{"compound": "TiTaSi4", "space_group": "F222", "system": "neutral Ti vacancy, 36-atom cell, from the pure elements", "method": "LDA", "remark": "doubtful: it includes the strain energy of another functional's geometry", "energy of formation [eV]": 4.07}